Simulation summary

| Compound | Symmetry | Theory | Remark | Highest zone-center phonon frequency [cm-1] |
|---|---|---|---|---|
| SrDy₂O₄ | Pnma | r²SCAN | without LO-TO splitting | 619 |